DFT results

| crystal | symmetry | system | theory | result |
|---|---|---|---|---|
| InB4P3As2 | I-4m2 | - | DFT-HSE06 | lowest zone-centre optic mode frequency (negative when imaginary) -62.34 cm⁻¹ |
| PbAgRbF6 | P312 | - | AM05 | volume 21.2 Å^3/atom |
| indium(II) oxide (InO) | I4/mmm | - | DFT-PBEsol | calculated E_g (direct) 0.592 eV |
| TiWCu | P4/nmm | +1.2% biaxial strain in the (110) plane | LAK | N(E) within ~0.2 eV of E_F 0.479 states/eV per atom |
| LaTlS2 | R3m | - | DFT-r2SCAN | volume 29.6 Å^3/atom |
| CaCdZn2Te4 | P-4m2 | - | mBJ | calculated band gap 2.14 eV |
| Sn3GeSe8 | C2 | - | DFT-PBEsol | volume 29.6 Å^3/atom |
| AlGa2CdLa | I-4m2 | - | DFT-r2SCAN | phonon-limited in-plane resistivity ρ_ab at 300 K 39.91 μΩ·cm; c-axis resistivity due to electron-phonon scattering at 300 K 34.21 μΩ·cm; electron-phonon coupling parameter 0.424; electron mean free path λ (300 K) 6.530 nm |